{"compound": "C4H8N10O8", "space_group": "P-1, #2", "system": "at 6 gigapascals", "method": "LDA", "computed lowest direct band-gap energy E_dir [eV]": 2.336}
{"compound": "Hf2TlC MAX phase", "system": "ε_[0001] = -1.5%, uniaxial", "method": "r²SCAN", "V/N [Å^3/atom]": 17.5}
{"compound": "FeCo10Ni", "space_group": "Pmm2", "system": "at 20 GPa", "method": "PBEsol", "V/N [Å^3/atom]": 9.7}
{"compound": "Ac2SeTeH2", "space_group": "P-3m1", "method": "PBEsol", "formation energy from the elements [eV/atom]": -1.41}